DFT results

compound & symmetry & case & theory & result \\
\hline
CoPtPdNi & I-4m2 & (100) surface, 5.6 Å film & PBEsol & average DOS within approximately ±0.2 eV of the Fermi level 1.438 states/eV per atom; maximum local spin moment 2.125 μ_B \\
TaNbC₂(101) slab & No. 141 & 11.9 Å thick layer & r2SCAN & average DOS within approximately ±0.2 eV of the Fermi level 0.299 states/eV per atom \\
YNi₄Sb₂(100) slab & No. 136 & 7.4 Å thick layer & r2SCAN & average DOS within approximately ±0.2 eV of the Fermi level 1.205 states/eV per atom \\
AgGeSeS2 & C2/m & - & r2SCAN+D3(BJ) & average DOS within approximately ±0.2 eV of the Fermi level 0.591 states/eV per atom \\